Simulation summary

Compound & Case & Theory & Remark & Energy of the final configuration relative to an isolated uncharged passivated centre and one H$_2$S molecule in vacuum [eV] \\
\hline
Si DB with N_2O backbonding near the Si$_4$O$_5$N$_2$/Si(001) interface & 1.9 Å into the amorphous Si4O5N2 from interface 1, total charge 0, reaction: Si-H + H2S → Si-SH + H2 & HISS & one path at one site in one model; an end point may not be fully relaxed; the products have a lower arrangement; not checked against measurements & 0.39 \\